Calculated properties

Within DFT-r2SCAN, ordered Ba0.5Sr1.5In (Pmc21) is found to have a bulk modulus of 20 GPa.
GdFe4B (P6/mmm) was studied in DFT-r2SCAN, where its energy of formation equals -0.16 eV/atom.
Ca2NiTaO6 (P21/m) was studied in r2SCAN+U, where its bulk modulus equals 161 GPa.
Ta2CSe2 (R-3m) was studied in r2SCAN+rVV10, where its field gradient Vzz (Se) equals -5.64 ×10²¹ V/m² and its field gradient's asymmetry (Se) equals 0.00.
Within DFT-r2SCAN, LaNiPdP2 (P4/nmm) is found to have a unscreened plasma energy of free electrons of 3.54 eV, a least unscreened plasma energy over polarisations of 2.70 eV, a lowest plasmon of 16.30 eV, a sunlight absorbed by an opaque piece of 48 %, a daylight through a 10 nm film of 33 % and a width of hyperbolic range of 0.00 eV.
Within DFT-r2SCAN, Cu5Zn7 (C2/m) is found to have a volume of 12.7 Å³/atom.
C38H8F20Mo2N2O8 (P-1) was studied in r2SCAN+rVV10, where its distance to the next valence band equals 0.22 eV.
Within r2SCAN+rVV10, BaSnAsO (P63mc) is found to have a unscreened plasma energy of free electrons of 3.99 eV, a least unscreened plasma energy over polarisations of 1.05 eV, a lowest plasmon of 1.45 eV, an interband onset of 1.74 eV, a width of clear window above plasmon of 0.29 eV and a sunlight absorbed by an opaque piece of 61 %.